Simulation summary

[LDA] orthorhombic Li4MoFe3P4 (Amm2, orthorhombic), -3% (100) biaxial strain, out-of-plane dimension fixed: mean density of states in a window of roughly ±0.4 eV centred on E_F = 0.600 states/eV per atom, spin polarisation in the vicinity of the Fermi level = -19.30 %, max. atomic spin moment m_s = 0.823 μ_B
[PBE] monoclinic TaW3Si8 (C2/m, monoclinic), uniaxially strained by +3% along [100]: mean density of states in a window of roughly ±0.4 eV centred on E_F = 0.229 states/eV per atom, E_strain = 16.25 meV/atom, σ (uniaxial, tension positive) = 12.19 GPa
[LDA] monoclinic Pd2Se3S (P2_1, monoclinic), uniaxially strained by +0.5% along [010] (remark: doubtful): mean density of states in a window of roughly ±0.4 eV centred on E_F = 0.259 states/eV per atom
[PBE] Mo2SiGe3 (Pm), at 5 GPa: mean density of states in a window of roughly ±0.4 eV centred on E_F = 0.134 states/eV per atom
[PBEsol] orthorhombic CoMnP (Pnma, orthorhombic): mean density of states in a window of roughly ±0.4 eV centred on E_F = 0.541 states/eV per atom, max. atomic spin moment m_s = 2.578 μ_B, relative energy vs. the P-62m polymorph = -34.54 meV/atom
[PBEsol] hexagonal Nb2CrCo3 (P6_3/mmc, hexagonal): mean density of states in a window of roughly ±0.4 eV centred on E_F = 1.234 states/eV per atom
[vdW-DF-cx] tetragonal ZrMn4Al8 (I4/mmm, tetragonal), under 6 GPa pressure: mean density of states in a window of roughly ±0.4 eV centred on E_F = 0.621 states/eV per atom
[PBEsol] rhombohedral Ti3WCo8 (R3m, rhombohedral): mean density of states in a window of roughly ±0.4 eV centred on E_F = 1.468 states/eV per atom